Simulation summary

PrIr3B2 (space group P6/mmm, #191)
functional: r2SCAN
⟨V_Bader⟩(Pr): 16.9 Å^3
⟨V_Bader⟩(Ir): 17.2 Å^3
⟨V_Bader⟩(B): 7.1 Å^3